Simulation summary

Crystal  Space group  Method  Remark  Magnetization M [μB per atom]
Ca2ThTe4  Cmmm  r2SCAN meta-GGA  -  0.00
Li2ZnGeO4  Pc  r2SCAN+rVV10  -  0.00
FeLi3F6  Fm-3m  r2SCAN+U  -  0.00
Pb2RbCsBr6  I-42m  r2SCAN+rVV10  -  0.00
In4Ge5Se4Br2  R-3m  r2SCAN+rVV10  -  0.00
In2BaAs2  P63/mmc  HSE06 hybrid DFT  -  0.00
Zn15Cu8Li6  R-3m  r2SCAN meta-GGA  -  0.00
Pd2Sr2SiP  P-6m2  r2SCAN meta-GGA  -  0.04
PdHgCs2Cl6  I4/mmm  HSE06 hybrid DFT  -  0.00
CoLiCs2Br6  P-3m1  r2SCAN+rVV10  -  0.00
Ir2Te2IBr  Pmm2  r2SCAN+rVV10  -  0.00
TaNS  Pmmn  r2SCAN+rVV10  -  0.00
TiHfZn2N4  I-4  r2SCAN meta-GGA  -  0.00
ScHgAsI2  R3m  r2SCAN+rVV10  -  0.00
Pb2GeTeSe2  P3m1  r2SCAN+rVV10  -  0.00
K2Hf2CBi2  I4/mmm  DFT-LDA  -  0.00
TlFe3Te3  P63/m  r2SCAN+rVV10  -  0.79
ZnCu2SiTe4  I-4  HSE06 hybrid DFT  -  0.00
K4Te3  R-3m  r2SCAN+rVV10  -  0.00
LiIO3  P63  r2SCAN+D4  -  0.00
Pb5Na  Cmmm  r2SCAN meta-GGA  -  0.00
TaErO4  P2/c  r2SCAN meta-GGA  4f moments left out  0.00
NbCa3NaN4  P-1  r2SCANh  -  0.00
AgLi2  Pnma  r2SCAN meta-GGA  -  0.00